compound & case & method & shortest Ti-Rh distance [Å] & shortest Ti-Ti distance [Å] & Bader charge of the Ti solute [e] & expansion normal to the boundary, relative to the clean one [Å] \\
\hline
Ti at the Σ = 9 (221)[1$\bar{1}$0] symmetric tilt grain boundary in fcc Rh & dopant on Rh site, 4.62 dopant atoms/nm² & r2SCAN & 2.63 & 2.69 & 1.45 & 0.03 \\